Simulation summary

In-Ga-O in the amorphous phase (In:Ga at. ratio 1:1), In atom (neighbours O at 2.05, 2.08, 2.17 and 2.24 Å; H at 1.75 Å; nearest metal Ga at 3.14 Å; 1.75 Å from the defect) at an O vacancy with one H 3.4 Å away (charge -1; as H on metal; the missing O was bonded to 3 In and 1 Ga; the metals nearest to the vacant site are In at 1.5 Å, In at 2.0 Å, Ga at 2.2 Å, In at 3.3 Å and Ga at 3.6 Å) / HSE06 ΔSCF on r2SCAN geometries (remark: not checked against measurements; a learned potential made the glass; metals trap two of the electrons, and in HSE06 such forms are almost never as stable as charge +1; without the cell's charged background, about 0.2 eV higher per unit of positive charge) / In 3d core-level shift (CLS) from the mean In binding energy in the pristine film -0.25 eV